DFT results

compound, symmetry, case, theory, remark, mean electron mass [m_e]
rhombohedral Mg5S4Se, #160, -, DFT-PBEsol, -, 0.24
monoclinic La2Y2N3F3, #6, [001] axis strained uniaxially by -0.8%, DFT-PBE, -, 0.59
cubic CsPbBr3, Pm-3m, -1.2% uniaxial strain along [110], rSCAN, -, 0.24
hexagonal Ba3SrNb2O9, #194, at a pressure of 6 GPa, DFT-PBE, doubtful, 1.37
triclinic Rb4SnO4, #2, "+3% strain along [100], no Poisson relaxation", WC, -, 0.41
tetragonal Ba2Cd2BiAsF2, #99, "(001) in-plane biaxial strain of +1%, no out-of-plane cell relaxation", DFT-PBE, -, 0.20
tetragonal Mg4STe3, #115, -, DFT-PBE, -, 0.21
antimony trisulfide, -, "two-dimensional crystal, isotropic in-plane strain of +2.4%", DFT-PBE, -, 0.22
WMoTeSe3, P1, +2% uniaxial strain along [001], r2SCAN+rVV10, -, 0.73
Rb2InScSe4, I-42m, -, DFT (LDA), -, 0.53
Sc2AlN3, R3, -, DFT-PBE, -, 0.77
SrSnBr4, P4/nmm, at 3 GPa, rVV10, -, 0.46